Calculated properties

| formula | space group | theory | mean atomic volume [Å3/atom] |
|---|---|---|---|
| La3Ga4 | Immm | r2SCAN | 26.3 |